Relaxed structures from a DFT study of the gas-phase protolysis HfH3(CH3O) + H2 → HfH4 + CH3OH

They can include metastable forms and fragments. Learned potentials proposed many of the starting structures.

The products' complex (1 C, 8 H, 1 Hf and 1 O atoms, singlet), relaxed in ωB97X-D3(BJ):
11
pbc="F F F"
Hf -1.505 -0.625 -0.178
C 1.576 0.715 -0.128
H 1.188 0.963 -1.124
H 2.005 1.617 0.331
H 2.334 -0.078 -0.216
O 0.455 0.255 0.644
H -1.75 1.092 -0.877
H -3.155 -1.477 -0.483
H -0.331 -1.652 -1.209
H -1.506 -0.868 1.682
H 0.688 0.06 1.559
